DFT results

| Crystal | Symmetry | System | Theory | DOS within ~0.4 eV of EF [states/eV per atom] |
|---|---|---|---|---|
| Ta2Ru5Al3 | P-1, no. 2 | - | PBEsol | 0.396 |
| Ti6CoGa2 | P-62m, no. 189 | neutral H interstitial, supercell of 27 atoms | LDA | 1.161 |
| Zr2Pd9Al | P4/mmm, no. 123 | Sc substitutional on Zr, 1 of 4 replaced | PBEsol | 0.477 |
| Pd13Au3 | Amm2 | - | HISS | 1.021 |
| BaPtIn5 | P4/mmm | neutral Ba vacancy, 28-atom cell | HSE06 | 0.343 |
| Pd2CuAs | Fm-3m, no. 225 | neutral Pd on the As site, supercell of 32 atoms | HISS | 0.332 |
| Cr3Si-type trimolybdenum silicide | - | Al substitutional on Mo, 1 of 24 replaced | r2SCAN | 0.464 |
| CdBiSb | P1, no. 1 | - | PBEsol | 0.416 |